First-principles data

Formula; Symmetry; Case; Method; Result; experimental value
orthorhombic As5 Ga6 Sb1; Pmm2; -; LAK; calculated smallest direct gap 0.866 eV; -
monoclinic Au1 Ba2 In3; Cm; -1.5% biaxial strain in the (001) plane; PBEsol; "density of states within about 0.2 eV of the Fermi level 0.701 states/eV per atom; energy relative to the unstrained cell 2.900 meV/atom; mean in-plane stress, positive in tension -1.105 GPa"; -
rhombohedral Ag1 Br6 Cu1; R-3; -; rVV10; density of states within about 0.2 eV of the Fermi level 1.132 states/eV per atom; -
trigonal H6 Mg2 Sr1; P-31m; -2.25% biaxial strain in the (11-20) plane, other dimensions held; HISS; "calculated smallest direct gap 4.460 eV; energy relative to the unstrained cell 3.994 meV/atom; mean in-plane stress, positive in tension -2.298 GPa"; -
In6N2AsPSb2; Cm; -; PBEsol; bulk modulus 60 GPa; -
tetragonal B1 Mg3 N3; P4/mmm; -2% biaxial strain in the (001) plane; r²SCAN; "lattice constant a 3.015 Å; lattice constant c 7.906 Å; density 2.905 g/cm³; mean distance to the nearest neighbour 1.748 Å; shortest distance from N to its first shell of neighbours 1.338 Å; longest distance from N to its first shell of neighbours 2.132 Å"; B1 Mg3 N3 (hexagonal, Mg3BN3(I), low-pressure phase, P63/mmc): density = 2.4 g/cm³ (calculated from lattice parameters)
trigonal Ca1 O3 Sr2; P-3m1; +1% biaxial strain in the (0001) plane; PBEsol+D3; calculated band gap 3.28 eV; -
Ba2ScO3F; P4/nmm; -; PBEsol; mean electron mass 0.65 electron masses; -
monoclinic Al2 As5 B1 Ga1 In1; Cm; -; GLLB-SC; calculated band gap 1.11 eV; -
tetragonal B1 Ga1 Li2 S4; I-4; -; r²SCAN; volume 17.4 Å³ per atom; -
tetragonal Cu5 Zn1; P4/mmm; -; r²SCAN; "density of states within about 0.2 eV of the Fermi level 0.286 states/eV per atom; Drude plasma energy (mean over directions) 8.454 eV; Drude plasma energy (in the basal plane) 8.506 eV; Drude plasma energy (along c) 8.349 eV; resistivity times mean free path, ρλ (mean over directions) 7.634 10⁻¹⁶ Ω m²; resistivity times mean free path, ρλ (in the basal plane) 7.309 10⁻¹⁶ Ω m²"; -
tetragonal B2 N1 Rh2 Sr1; I4/mmm; -; SevenNet-0 (machine-learned potential); "elastic constant C44 45.09 GPa; Poisson's ratio (Hill average) 0.406; longitudinal speed of sound in a polycrystal 5.875 km/s; transverse speed of sound in a polycrystal 2.335 km/s; elastic Debye temperature 334.7 K"; -
triclinic Cs1 S1 Sn1 Te2; P1; -; HSE06; calculated band gap 1.40 eV; -
HgTe; P3221; +2% biaxial strain in the (11-20) plane, other dimensions held; optB88-vdW; "energy relative to the unstrained cell 4.256 meV/atom; mean in-plane stress, positive in tension 0.992 GPa"; -
trigonal C1 Ge1 Si1; P3m1; at 12 GPa; r²SCAN+SOC; calculated band gap 0.00 eV; -
tetragonal K2 Li2 Se1 Te1; P4mm; -; HSE06; mean electron mass 0.28 electron masses; -